r2SCAN with HSE06 band edges run on ordered Ga0.75Al0.25N [Cm], N_Ga, 2a position with (x, y, z) = (0, 0, 0) finished: ZPL for capture of a valence-band hole (initial charge state 0) = 1.93 eV, lattice relaxation energy for hole capture by the 0 charge state = 0.68 eV, mean energy of the phonons coupled to hole capture by a centre of charge 0 = 57 meV, Huang–Rhys factor (lower bound) for hole capture in the 0 charge state = 11.8, classical activation energy for non-radiative capture of a hole by the defect with charge 0 = 0.57 eV, peak emission energy Eem for hole capture at charge 0 (if radiative) = 1.25 eV
r2SCAN with HSE06 band edges run on spinel Si3N4, P_N (remark: further charges may be stable) finished: zero-phonon line (ZPL) for electron capture at q = +1 = 2.97 eV, relaxation energy for electron capture in charge state +1 = 0.70 eV, mean phonon energy Eph for capture of an electron by the +1 charge state = 92 meV, lower bound on the HR factor for electron capture at charge +1 = 7.6, classical barrier for electron capture by multiphonon emission at a center of charge +1 = 1.83 eV, peak photon energy emitted if electron capture by the +1 charge state is radiative = 2.27 eV